Compound; Case; Functional; Remark; Result
Cu(iPr-amd) + NH2 → Cu(CH3CH(CH3)NC(CH2)NCH(CH3)CH3) + NH3 in the gas phase; iPr-amd: N,N'-diisopropylacetamidinate; PBE0-D3(BJ)//ωB97X-D3(BJ); the same calculation in ωB97M-V missed its lab check on activation energies; activation enthalpy ΔH‡ at 298 K for the doublet pathway from isolated reactants -21.1 kJ/mol
metathesis reaction Rh(CH2CHCH2)3 + GeH4 → RhH(CH2CHCH2)2 + GeH3CH2CHCH2 in the gas phase; -; PBE0-D3(BJ)//ωB97X-D3(BJ); "not checked against measurements; part of the path wasn't followed, so the barrier may be higher"; 298 K activation enthalpy for the singlet channel measured from the separated-reactant asymptote 81.6 kJ/mol
metathesis reaction BBr3 + SiCl(CH3)3 → BBr2Cl + SiBr(CH3)3 in the gas phase; -; ωB97M-V//ωB97X-D3(BJ); not checked against measurements; 298 K activation enthalpy for the singlet channel measured from the separated-reactant asymptote 95.4 kJ/mol
the gas-phase ligand exchange SiH2I2 + SiF4 → SiHFI2 + SiHF3; -; r2SCAN-D4//ωB97X-D3(BJ); not checked against measurements; 298 K activation enthalpy for the singlet channel measured from the separated-reactant asymptote 162.1 kJ/mol
the gas-phase protolysis TaF3I2 + HI → TaF2I3 + HF; -; CCSD(T)//ωB97X-D3(BJ); "the same calculation in ωB97M-V missed its lab check on activation energies; its basis overbinds saddles with such heavy atoms, so the barrier is probably too low"; 298 K activation enthalpy for the singlet channel measured from the separated-reactant asymptote 32.1 kJ/mol
gas-phase reaction WO(CH3O)3Cl + CH3OH → WO(CH3O)4 + HCl; -; r2SCAN-D4//ωB97X-D3(BJ); "the same calculation in ωB97M-V missed its lab check on activation energies; the saddle lies below the separated products"; 298 K activation enthalpy for the singlet channel measured from the separated-reactant asymptote -14.0 kJ/mol
metathesis reaction NbH3Cl2 + SiH4 → NbH4Cl + SiH3Cl in the gas phase; -; PW6B95-D3(BJ)//ωB97X-D3(BJ); "not checked against measurements; the saddle lies below the separated products"; 298 K activation enthalpy for the singlet channel measured from the separated-reactant asymptote 58.2 kJ/mol
Ni(dmap)2 + CH3 → Ni(CH3N(CH2)CH2CH(CH3)O)(dmap) + CH4 in the gas phase; dmap: 1-dimethylamino-2-propoxide; PW6B95-D3(BJ)//ωB97X-D3(BJ); "the same calculation in ωB97M-V missed its lab check on activation energies; spin-contaminated"; activation enthalpy ΔH‡ at 298 K for the doublet pathway from isolated reactants 35.8 kJ/mol
the gas-phase protolysis Ru(CH3)Cp(CO)2 + HI → Ru(CH3)I(CO)2 + CpH; -; PW6B95-D3(BJ)//ωB97X-D3(BJ); the same calculation in ωB97M-V missed its lab check on activation energies; 298 K activation enthalpy for the singlet channel measured from the separated-reactant asymptote 105.7 kJ/mol
gas-phase reaction Ta(NH2)Cl4 + NH3 → Ta(NH2)2Cl3 + HCl; -; ωB97M-V//ωB97X-D3(BJ); this method missed its lab check on activation energies; 298 K activation enthalpy for the singlet channel measured from the separated-reactant asymptote 41.1 kJ/mol
gas-phase reaction (EtCp)Rh(CO)₂ + CH3CH2OH → Rh(CH3CH2O)(CO)2 + EtCpH; EtCpH: 1-ethylcyclopentadiene; ωB97M-V//ωB97X-D3(BJ); "this method missed its lab check on activation energies; the saddle lies below the separated products"; 298 K activation enthalpy for the singlet channel measured from the separated-reactant asymptote 99.8 kJ/mol
gas-phase ligand exchange Ru(acac)2(CO)2 + SiH(CH3)3 → RuH(acac)(CO)2 + Si(CH3)3(OC(CH3)(CHC(CH3)(O))); acac: acetylacetonate; r2SCAN-D4//ωB97X-D3(BJ); "not checked against measurements; part of the path wasn't followed, so the barrier may be higher"; 298 K activation enthalpy for the singlet channel measured from the separated-reactant asymptote 71.4 kJ/mol
gas-phase reaction RuO(NH2)F3 + NH3 → RuO(NH2)2F2 + HF; -; CCSD(T)//ωB97X-D3(BJ); "the same calculation in ωB97M-V missed its lab check on activation energies; its basis overbinds saddles with such heavy atoms, so the barrier is probably too low"; 298 K activation enthalpy for the singlet channel measured from the separated-reactant asymptote -33.0 kJ/mol
vapor-phase protonolysis of Al(CH3CH(CH3)O)(CH3)2 with CH3SH, yielding Al(CH3S)(CH3)2 + CH3CH(CH3)OH; -; ωB97M-V//ωB97X-D3(BJ); "this method missed its lab check on activation energies; the saddle lies below the separated products"; 298 K activation enthalpy for the singlet channel measured from the separated-reactant asymptote -19.7 kJ/mol
gas-phase reaction BBr2OH + H2O → BBr(OH)2 + HBr; -; ωB97M-V//ωB97X-D3(BJ); this method missed its lab check on activation energies; 298 K activation enthalpy for the singlet channel measured from the separated-reactant asymptote 26.4 kJ/mol
homogeneous gas reaction in which IrCl(CO)3 oxidatively adds CH3OH to afford IrH(CH3O)Cl(CO)3; -; r2SCAN-D4//ωB97X-D3(BJ); the same calculation in ωB97M-V missed its lab check on activation energies; 298 K activation enthalpy for the singlet channel measured from the separated-reactant asymptote 148.3 kJ/mol
gas-phase ligand exchange Cu(acac)2 + SiH(CH3)3 → CuH(acac) + Si(CH3)3(OC(CH3)(CHC(CH3)(O))); acac: acetylacetonate; PBE0-D3(BJ)//ωB97X-D3(BJ); "not checked against measurements; the saddle lies below the separated products"; activation enthalpy ΔH‡ at 298 K for the doublet pathway from isolated reactants 90.3 kJ/mol
gas-phase silylation Co(Me-amd)2 + SiH4 → Co(Me-amd)(SiH3) + HMe-amd; HMe-amd: N,N'-dimethylacetamidine, Me-amd: N,N'-dimethylacetamidinate; r2SCAN-D4//ωB97X-D3(BJ); "not checked against measurements; the saddle lies below the separated products"; activation enthalpy ΔH‡ at 298 K (quartet pathway, relative to isolated reactants) 54.4 kJ/mol
the gas-phase reaction MoH2Cp2 + SiH(OSiH3)3 → MoH(Si(OSiH3)3)Cp2 + H2; "second reactant: a molecular model of a hydride; surface modeled: silica"; PBE0-D3(BJ)//ωB97X-D3(BJ); not checked against measurements; 298 K activation enthalpy for the singlet channel measured from the separated-reactant asymptote 165.9 kJ/mol
metathesis reaction GeH3Cl + SiH4 → GeH4 + SiH3Cl in the gas phase; -; PW6B95-D3(BJ)//ωB97X-D3(BJ); not checked against measurements; 298 K activation enthalpy for the singlet channel measured from the separated-reactant asymptote 173.2 kJ/mol
gas-phase protolysis Mo((CH3)3CN)2(N(CH3)2)2 + H2O2 → Mo((CH3)3CN)2(N(CH3)2)(OOH) + HN(CH3)2; -; PW6B95-D3(BJ)//ωB97X-D3(BJ); the same calculation in ωB97M-V missed its lab check on activation energies; 298 K activation enthalpy for the singlet channel measured from the separated-reactant asymptote -6.9 kJ/mol
metathesis reaction TaBr5 + SiH2I2 → TaBr4I + SiH2BrI in the gas phase; -; PW6B95-D3(BJ)//ωB97X-D3(BJ); not checked against measurements; 298 K activation enthalpy for the singlet channel measured from the separated-reactant asymptote 47.4 kJ/mol
the gas-phase protolysis SiH(CH3)3 + CH3SH → Si(CH3)3(SCH3) + H2; -; PBE0-D3(BJ)//ωB97X-D3(BJ); the same calculation in ωB97M-V missed its lab check on activation energies; 298 K activation enthalpy for the singlet channel measured from the separated-reactant asymptote 163.3 kJ/mol
metathesis reaction BBr2CH2CH3 + Zn(C2H5)2 → BBr(CH2CH3)2 + Zn(C2H5)Br in the gas phase; -; r2SCAN-D4//ωB97X-D3(BJ); not checked against measurements; 298 K activation enthalpy for the singlet channel measured from the separated-reactant asymptote -5.1 kJ/mol
metathesis reaction TaH3(CH3O)2 + AlH3 → TaH4(CH3O) + AlH2(CH3O) in the gas phase; -; PBE0-D3(BJ)//ωB97X-D3(BJ); "not checked against measurements; the saddle lies below the separated products"; 298 K activation enthalpy for the singlet channel measured from the separated-reactant asymptote -87.6 kJ/mol
the gas-phase protolysis Co(CH2CHCH2)(CO)3 + (CH3)2NNH2 → Co(CH3N(CH3)NH)(CO)3 + CH3CHCH2; -; PW6B95-D3(BJ)//ωB97X-D3(BJ); the same calculation in ωB97M-V missed its lab check on activation energies; 298 K activation enthalpy for the singlet channel measured from the separated-reactant asymptote 94.3 kJ/mol
gas-phase reaction TaHF4 + H2 → TaH2F3 + HF; -; r2SCAN-D4//ωB97X-D3(BJ); "the same calculation in ωB97M-V missed its lab check on activation energies; the saddle lies below the separated products"; 298 K activation enthalpy for the singlet channel measured from the separated-reactant asymptote 153.8 kJ/mol
the gas-phase protolysis CrO2Cl2 + CH3CH(CH3)OH → CrO2(CH3CH(CH3)O)Cl + HCl; -; PW6B95-D3(BJ)//ωB97X-D3(BJ); the same calculation in ωB97M-V missed its lab check on activation energies; 298 K activation enthalpy for the singlet channel measured from the separated-reactant asymptote 50.4 kJ/mol
metathesis reaction SiHCl2CH3 + Al(CH3)3 → SiHCl(CH3)2 + Al(CH3)2Cl in the gas phase; -; r2SCAN-D4//ωB97X-D3(BJ); not checked against measurements; 298 K activation enthalpy for the singlet channel measured from the separated-reactant asymptote 60.1 kJ/mol
gas-phase protolysis TaCp(CO)4 + HBr → TaBr(CO)4 + CpH; -; PBE0-D3(BJ)//ωB97X-D3(BJ); the same calculation in ωB97M-V missed its lab check on activation energies; 298 K activation enthalpy for the singlet channel measured from the separated-reactant asymptote 128.1 kJ/mol
the gas-phase reaction MoCp2 + Si(OH)(NH2)3 → MoH(OSi(NH2)3)Cp2; "second reactant: a molecular model of a silanol on nitride; surface modeled: silicon nitride"; r2SCAN-D4//ωB97X-D3(BJ); not checked against measurements; 298 K activation enthalpy for the singlet channel measured from the separated-reactant asymptote 16.2 kJ/mol
metathesis reaction RuOF4 + SiH(CH3)3 → RuH(O)F3 + SiF(CH3)3 in the gas phase; -; PBE0-D3(BJ)//ωB97X-D3(BJ); "not checked against measurements; a lower saddle may exist"; 298 K activation enthalpy for the singlet channel measured from the separated-reactant asymptote 17.5 kJ/mol